Simulation summary

crystal, symmetry, system, observed, functional, remark, result
MgSc2Ir, Fm-3m, "(110) surface, 11.7 Å film", -, DFT (r2SCAN), -, E_vac − EF 4.0 eV
NbZr4C2N3, "R3m, no. 160", -, -, PET-OMAD-S (machine-learned potential), -, formation energy -1.4 eV atom⁻¹
ordered W0.5Mo0.5S1.25Te0.75, "P3m1, no. 156", "V_Te× defect (site 2 of 3), 48-atom cell, μi = μi(pure element)", -, hybrid DFT (HSE06), doubtful: it includes the strain energy of another functional's geometry, formation energy E_f 2.0 eV
V-W-Al compound VWAl, "P3m1, no. 156", "(11-20) facet, 10.8 Å thick", -, DFT (PBEsol), -, density of states within about 0.2 eV of the Fermi energy 0.861 states/eV per atom
B1 magnesium oxide, -, -, "a = 4.21 Å (face-centered cubic, single crystal)", hybrid DFT (HSE06), -, a 4.201 angstrom
titanium cobalt selenide TiCo2Se3, "P21/m, no. 11", "ultrathin sheet, 2-layer-thick film", -, GAM, -, total magnetic moment per atom 0.6 Bohr magnetons per atom
beta-ZrSi, Cmcm, "(100) surface, 11.2 Å film", -, AM05, doubtful: it includes the strain energy of another functional's geometry, surface energy per unit area 2.6 J/m^2
yttrium platinum germanide YPt2Ge2, "Cmme, no. 67", "Pb_Ge defect (4-fold site), 1 of 12 replaced", -, DFT (PBEsol), -, a 5.826 angstrom; unit cell dimension b 5.763 angstrom; c lattice constant 10.94 angstrom; average distance from the dopant site to its 4 nearest neighbors 2.742 angstrom; relative change in volume per atom 1.550 %